DFT results

Formula & Space group & System & Functional & Result \\
\hline
CrPd3 & I4/mmm & under 5 GPa & TM & volume 14.0 Å³ per atom \\
Ag5Au2 & I4/mmm & - & r2SCAN+SOC & density of states within about 0.2 eV of the Fermi level 0.274 states/eV per atom \\
ZrMn6AlIn3Sn2 & P-6m2 & opposite spins on successive (0001) layers & r2SCAN & net moment 0.00 μB per atom \\
FeS6F2 & P-1 & opposite spins on successive (001) layers & rev-vdW-DF2 & computed band gap 0.79 eV \\
Pb6Ge4Se4TeS5 & Pm & - & PET-MAD-S 1.6 (machine-learned potential) & volume 26.5 Å³ per atom \\
Y3MnAl3Pb2 & P-62m & - & r2SCAN & net moment 0.32 μB per atom \\
CGa4Cl6O & R3m & under 1 GPa & r2SCAN+D3(BJ) & computed band gap 2.90 eV \\
BeZrIrAl & F-43m & - & r2SCAN-L & onset of strong absorption (10 per μm) 1.345 eV; reflectance at 589 nm 54.71 %; refractive index at 589 nm 5.729; extinction coefficient at 589 nm 2.307; refractive index at 193 nm 1.879; extinction coefficient at 193 nm 2.738 \\
Ti4Se5S3 & Pm & - & r2SCAN+D3(BJ) & mean distance from the Ti site to its 6 nearest neighbours 2.497 Å \\
FeRu7 & Fm-3m & - & SOGGA & computed band gap 0.00 eV \\
Ga2PAs & P3m1 & - & MACE-MPA-0 (machine-learned potential) & lowest optical phonon at the zone centre (negative if imaginary) 56.53 cm⁻¹ \\
ZrTi2PtSi4 & Pm & - & r2SCAN & energy of formation -0.63 eV per atom \\
Hf2RuIr & Fm-3m & - & PBEsol & volume 16.7 Å³ per atom \\
Sc2Cr2CSi2 & C2/m & - & r2SCAN & density of states within about 0.2 eV of the Fermi level 0.343 states/eV per atom \\
Be2Zn2STe3 & R3m & - & r2SCAN & bulk modulus 59 GPa \\
VCr7 & P4/mmm & - & r2SCAN & bulk modulus 269 GPa \\